Calculated properties

1. iron technetium oxide Fe3TcO6 [R32]: r²SCAN+U energy of formation -1.66 eV per atom
2. Tl2Re3Cl18 [P1]: r²SCAN+rVV10 energy of formation -0.92 eV per atom